Computed values

At the r2SCAN on HSE06 geometries level, the complex formed by an interstitial hydrogen atom and a substitutional palladium atom in diamond cubic Si in Fd-3m (charge 0, spin 1/2, about C1 symmetry, nucleus: Si with 1 H at 1.70 Å, 3 Si at 2.32 to 2.37 Å and 1 Pd at 2.44 Å, 4.04 Å from the atom with the most spin) shows an atomic spin population (Voronoi partitioning) of 0.085 electrons.